Calculations on the reaction TiCpCl3* + Al* → TiCpCl2* + AlCl* on Al-terminated Al3Ti(110) with harmonic transition-state theory on rev-vdW-DF2 (remark: this method missed its lab check on barriers; a lower path, on which other bonds change too, may exist) yield a log10 k_b (s⁻¹ per site, unit coverages) at 300 °C of -1.3.
With optB88-vdW on rev-vdW-DF2 geometries, we obtain for an ordered monolayer of the amine C6H7N (R-NH2 → RNH2*, R = phenyl) on bare (0001) surface of α-Al₂O₃ (molecular coverage 3.41 nm⁻², 2 per periodic cell) (remark: not checked against measurements) an average reaction energy per adsorbate (uncoated surface and gas as reference, negative = favourable) of -2.02 eV.
Calculations on an O atom (bonded to 2 In, 1 Ga and 1 Zn at 1.93 to 2.28 Å) in a-InGaZnO₄ at a low density of 5.24 g/cm³ (quenched structure 4, no defects) with r²SCAN with semicore states (remark: such values missed their lab check; a learned potential made the glass) yield a ¹⁷O QCC (C_Q) of -1.63 MHz.
With RPBE on rescaled r²SCAN geometries, we obtain for one chlorine atom introduced into the amorphous Ru₅₀Ta₅₀ structure (ensemble average over cells, no zero-point contribution) (remark: not checked against measurements; a site's energy may be too low, if the glass itself settled; a learned potential made the glass) a solution energy E_s per dissolved atom at the energetically preferred site, from Cl₂ gas of 1.17 eV.
With hybrid DFT (HSE06), we obtain for Cu in an interstitial position in monoclinic HfO₂ (#14) (net magnetization 1 μB (q = 0), 0 μB (q = -1)) (remark: one charge is never the lowest (negative U); the host also self-traps holes; such values missed their lab check) an emission linewidth at 0 K for hole capture by the -1 charge state of 0.50 eV.
Calculations on the gas-phase reaction SnCpMe3 → SnCpMe2 + Me with PBE0-D3(BJ) yield a bond strength as the dissociation enthalpy at T = 298 K of 275.6 kJ/mol and an entropy of reaction at 298 K and 1 bar of 155 J/(mol K).
With ωB97M-V//ωB97X-D3(BJ), we obtain for the gas-phase dissociation Mo(EtCp)(CO)2(NO)⁺ → Mo(EtCp)(CO)(NO) + CO⁺ (remark: not checked against measurements; the double hybrid and the other functionals disagree) a 0 K dissociation energy of 8.97 eV.
Calculations on absorbed moisture (a single H2O, molecular or as two -OH groups) in amorphous indium-gallium-zinc oxide with a metal atom ratio of 1:1:4 (Fermi level at the conduction band minimum, against water vapour) with DD-PBE0 (remark: a learned potential made the glass; not checked against measurements, and a related check on crystals missed; without dispersion) yield a standard deviation over sites beside voids of the formation energy (charge 0, as two hydroxyls) of 0.21 eV and a standard deviation over sites beside voids of the formation energy (charge 0, as a whole molecule) of 0.62 eV.